According to r2SCAN, a (11-20) slab of SrBiO3 in R-3, no. 148 (12.2 Å slab) has an E_surf of 0.6 J m-2.